Simulation summary

With r2SCAN, we obtain for the (001) surface of MnFeB (space group C2/m) a work function Φ of 3.87 eV. With PBEsol, we obtain for the (10-10) surface of Zr2AlN MAX phase a work function Φ of 3.72 eV.